DFT results

Mg2SiGeN4 (Pc) | revPBE (remark: doubtful: it includes the strain energy of another functional's geometry) | excess enthalpy over a mechanical mixture of Pna21 MgGeN2 and Pna21 MgSiN2 4.940 meV/atom